Computed values

1. Ag$_6$Zn$_6$Sn (C2/m, monoclinic): DFT-LDA electronic DOS in a window of about ±0.4 eV centered on the Fermi energy 0.266 states/eV per atom
2. SrPt$_2$CuSi$_2$ (P$\bar{3}$m1, trigonal), Ge$_\text{Si}$ defect, sublattice concentration 1/8: DFT (PBEsol) (remark: doubtful: it relaxed to a cell whose proportions differ from the given one's by over 8%) substitutional energy 0.36 eV
3. Ba$_3$Sr$_2$Nb$_4$O$_{15}$ (P3m1, trigonal): DFT (PBEsol) harmonic mean of the directional hole effective masses 1.463 m_e
4. MgLa$_{14}$Bi (P4/mmm, tetragonal): rSCAN electronic DOS in a window of about ±0.4 eV centered on the Fermi energy 1.360 states/eV per atom
5. TiCrAlC (P$\bar{6}$m2, hexagonal): r2SCAN meta-GGA unit-cell parameter a 2.931 angstrom, c-axis length 13.18 angstrom
6. SnGe$_5$S$_3$Te$_3$ (P1, triclinic), Al$_\text{Ge}$ defect (site 3 of 5), sublattice concentration 1/10: DFT (PBEsol) unit-cell parameter a 4.098 angstrom, cell length b 6.942 angstrom, c-axis length 10.76 angstrom, mean separation between the doped site and its nearest neighbour (NN) 2.393 angstrom, relative variation of the volume per atom -0.989 %
7. MgCd$_2$Zn$_4$Te$_7$ (R3m, rhombohedral), neutral Mg$_\text{i}$ defect, 42-site supercell, all Δμ = 0 relative to the elemental phases: HSE06 hybrid DFT formation enthalpy 1.35 eV
8. Nb$_2$Pd$_9$Bi (P4/mmm, tetragonal), neutral v$_\text{Nb}$ defect, 24-site supercell, all Δμ = 0 relative to the elemental phases: DFT (PBEsol) formation enthalpy 1.67 eV